1. Mg6La3Zn3AsP8 (P31m, no. 157), near configuration: HSE06 hybrid DFT calculated largest Eg near the Fermi energy 1.134 eV, calculated energy of the lowest unoccupied state relative to the highest occupied state 1.134 eV
2. Au6Ag2Zn3 (C2/m), Mg substituting for Ag, 1 in 6: DFT (PBEsol) ΔE_sub -1.08 eV